First-principles data

Calculations on LiBaF3 (Pm-3m) with HSE06 yield a ΔE$_{f}$ of -3.6 eV per atom.
Calculations on TlBaLuF$_{6}$ (P$\bar{6}$, no. 174) with r2SCAN yield a ΔE$_{f}$ of -3.7 eV per atom.
Calculations on Bi$_{4}$SnTe$_{7}$ (P$\bar{3}$m1, no. 164) with rev-vdW-DF2 yield a ΔE$_{f}$ of -0.2 eV per atom. When it is measured, the formation enthalpy is -255.8 kJ/mol (298 K, EMF).
Calculations on LuIr$_{3}$B (Pm$\bar{3}$m, no. 221) with r2SCAN yield a ΔE$_{f}$ of -0.7 eV per atom.
With r2SCAN, we obtain for Zn$_{2}$Al$_{3}$Hf$_{2}$N$_{7}$ (R3m, no. 160) a ΔE$_{f}$ of -1.4 eV per atom.
With PBE, we obtain for CaNiAl$_{2}$ (Cmcm, no. 63) a ΔE$_{f}$ of -0.5 eV per atom.
With r2SCAN, we obtain for BaTiO$_{3}$ (C222$_{1}$, no. 20) a ΔE$_{f}$ of -3.4 eV per atom. As measured, BaTiO3 (P4mm) has a formation enthalpy of -1659.8 kJ/mol (298 K).
With PBE, we obtain for full-Heusler Li$_{2}$TlBi a ΔE$_{f}$ of -0.4 eV per atom.